DFT results

a learned potential, on a structure that it relaxed and DFT didn't gives Ti6IrGa (Pm-3) (partner: Cu(001)) an interfacial work of adhesion to (001)-oriented copper, with both relaxation and energies from an ML potential rather than DFT of 3.48 J/m^2 and a wetting ratio with Cu(001) from a machine-learned potential (structure relaxed with that potential, not with DFT) of 0.92.